r²SCAN's bands fitted to HSE06's (with spin-orbit coupling) predicts that AlGeSbTe in P3m1 (temperature: 300, bands: hse06, carriers: holes, doping: 19) has a HSE06+SOC band gap of the bands used of 1.13 eV. DFT-r2SCAN gives CoNiBe$_{2}$ in P4/mmm a magnetization M of 0.00 μB/atom. r²SCAN+rVV10 gives ScB3C3 in P6322 a ΔH$_{f}$ of -0.32 eV atom⁻¹. r²SCAN, of the electrons alone, at long wavelengths predicts that TlPbPS$_{4}$ in Pnma has a double refraction of 0.055 and a refractive index (RI) of 2.586. DFT-PBEsol predicts that Zr$_{5}$Pb$_{3}$Sb in P6$_{3}$/mcm has a ΔH$_{f}$ of -0.47 eV atom⁻¹. DFT-HSE06 gives CsLiCd2Bi2 in P-3m1 a calculated energy gap of 0.00 eV. a calculation of effective masses (r²SCAN on HSE06's structure, without spin-orbit coupling) predicts that ordered CaSe$_{0.5}$S$_{0.5}$ in R$\bar{3}$m has a lowest hole effective mass in any crystal direction of 0.69 m₀, a highest hole effective mass in any crystal direction of 1.04 m₀, a splitting between the top two valence bands at the VBM of 0.00 eV, a smallest r²SCAN direct gap between the first and second conduction bands near the band edge of 2.54 eV, a minimum energy spacing between the highest and second-highest valence bands near the band edge of 0.00 eV and an energy separation between the CBM and the opposite-spin conduction band edge of 0.00 eV. DFT-r2SCAN gives Tm$_{2}$O$_{2}$Se in I4/mmm a volume per atom of 16.7 Å3/atom. DFT-r2SCAN gives TiGe$_{2}$O$_{6}$ in Cmmm a magnetization M of 0.00 μB/atom. DFT-r2SCAN gives WI2F6 in Fmmm a lowest principal plasma energy of 0.03 eV, a solar absorptance of a flat surface of 58 %, a negative of the ratio of the real to the imaginary part of the permittivity at 633 nm of 4.82, a reflectance at 633 nm of 35 % and a difference in reflectivity between polarization directions at a wavelength of 633 nm of 95 points. r²SCAN+rVV10 gives TlSbAs4S2 in Pc a ρ of 5.65 g/cm³, an E$_{compound}$ − E$_{competing}$ phases of 32 meV per atom and a cohesion energy of 3.12 eV atom⁻¹. DFT-HSE06 gives Ge$_{2}$O$_{3}$ in R$\bar{3}$ a calculated energy gap of 3.89 eV. r²SCAN+rVV10 gives Cs$_{2}$ZrSnTe$_{4}$ in P2/c a volume per atom of 37.8 Å3/atom. DFT-r2SCAN gives NbIrB in Pnma a magnetization M of 0.00 μB/atom. r²SCAN+rVV10, averaged at 300 K predicts that GaPSeS3 in P21/c has a direction-averaged hole mass of 2.16 m₀. DFT-r2SCAN predicts that LiSm$_{3}$SiS$_{7}$ in P6$_{3}$ has a clamped-ion dielectric permittivity ε(∞) of 6.49.